Simulation summary

We ran DFT (PBEsol) on rutile-structured TiO2 ((001) film of I-4 symmetry, in-plane lattice interpolated 50% of the way from unstrained to SnO2, rutile prototype axes a ≤ b) (remark: the same calculation in r2SCAN+rVV10 missed its lab check; r2SCAN+rVV10 missed a lab check of how strain shifts anatase's soft mode; undoped rutile TiO2 comes out much too soft) and found that its soft-mode frequency along a is 108 cm-1, its soft-mode frequency along b is 108 cm-1, its soft-mode frequency along c is 109 cm-1, its soft-mode share of the ionic permittivity along a is 0.43, its soft-mode share of the ionic permittivity along b is 0.43 and its soft-mode share of the ionic permittivity along c is 0.33.
When Gd-doped anatase TiO2 with 2 Gd substituting for Ti and 1 oxygen vacancy per 12 formula units (lowest-energy configuration found, zero stress, space group P1, axes of the ideal anatase cell with a ≤ b) is calculated with DFT (PBEsol) (remark: the same calculation in r2SCAN+rVV10 missed its lab check; the anatase cell is partly reconstructed; the cell is polar, so this may be a frozen ferroelectric's response), the soft-mode frequency along a is 187 cm-1, the soft-mode frequency along b is 123 cm-1, the soft-mode frequency along c is 296 cm-1, the soft-mode share of the ionic permittivity along a is 0.07, the soft-mode share of the ionic permittivity along b is 0.12 and the soft-mode share of the ionic permittivity along c is 0.10.
When In-doped anatase TiO2 with 2 In substituting for Ti and 1 oxygen vacancy per 16 formula units (zero-stress geometry in Pm, lowest-energy atomic arrangement found, directions of the perfect anatase cell, taking a ≤ b) is calculated with DFT (PBEsol) (remark: the same calculation in r2SCAN+rVV10 missed its lab check), the soft-mode frequency along a is 79 cm-1, the soft-mode frequency along b is 243 cm-1, the soft-mode frequency along c is 301 cm-1, the soft-mode share of the ionic permittivity along a is 0.26, the soft-mode share of the ionic permittivity along b is 0.46 and the soft-mode share of the ionic permittivity along c is 0.44.
When a perovskite SrHfO3 supercell of 8 formula units with 2 Hf replaced by Sc and 1 O removed (lowest-energy ordering sampled, stress-free Pm structure, pseudocubic axes labeled so that a ≤ b ≤ c) is calculated with DFT-LDA (remark: the same calculation in r2SCAN+rVV10 missed its lab check), the soft-mode frequency along a is 126 cm-1, the soft-mode frequency along b is 140 cm-1, the soft-mode frequency along c is 244 cm-1, the soft-mode share of the ionic permittivity along a is 0.10, the soft-mode share of the ionic permittivity along b is 0.11 and the soft-mode share of the ionic permittivity along c is 0.16.